Q: What does PET-OMAD-S (machine-learned potential) give for Li in Im-3m (relaxed from I-43d)?
A: The energy relative to bcc is 0.00 meV atom⁻¹.